Crystal; Space group; System; Functional; Remark; Result; observed
Ag2POF5; Imm2, orthorhombic; -; PBEsol; doubtful: two programs disagree under PBEsol; hole eff. mass (directional harmonic avg.) 7.558 m0; -
Sr2AgO2Br; R-3m, rhombohedral; -; r²SCAN; doubtful; hole eff. mass (directional harmonic avg.) 5.735 m0; -
ordered Mg0.75Hg0.25S; P-43m, cubic; -; PBEsol; doubtful; hole eff. mass (directional harmonic avg.) 0.528 m0; -
Mg3HgS3Se; Amm2, orthorhombic; lattice fixed to that of Cd3HgS3Se; r²SCAN; -; "hole eff. mass (directional harmonic avg.) 0.516 m0; arithmetic mean of the Voigt and Reuss shear moduli 20.18 GPa; VRH Young's modulus 51.60 GPa; isotropic Poisson ratio (VRH) 0.278; longitudinal sound velocity vl (polycrystalline) 4.322 km/s"; -
wurtzite GaAs; P6_3mc, hexagonal; +1.5% (11-20) biaxial strain; TASK; -; hole eff. mass (directional harmonic avg.) 0.167 m0; unstrained GaAs (zinc blende, F-43m): hole mass 0.5 m_e
Ag2UF6; P-62m, hexagonal; -; PBEsol+U; doubtful; hole eff. mass (directional harmonic avg.) 8.633 m0; -
BaSrLi2P2; P-3m1; -; PBEsol; -; hole eff. mass (directional harmonic avg.) 0.235 m0; -
C7H8O2Te; P-1, triclinic; 4 GPa; rVV10; doubtful: two programs disagree under rVV10; hole eff. mass (directional harmonic avg.) 1.619 m0; -
Pb2CdSnSe4; R3m, rhombohedral; -; r²SCAN; -; hole eff. mass (directional harmonic avg.) 0.259 m0; -
C2H5N3O3; Cc, monoclinic; 4 GPa; HISS; doubtful; hole eff. mass (directional harmonic avg.) 3.526 m0; -
MgIn2SnO6; P-3m1; -; TASK; -; "hole eff. mass (directional harmonic avg.) 1.475 m0; median energy of optical excitations 9.614 eV"; -
Na2LiMnH6; P-3m1, trigonal; -; r²SCAN+rVV10; doubtful; hole eff. mass (directional harmonic avg.) 7.765 m0; -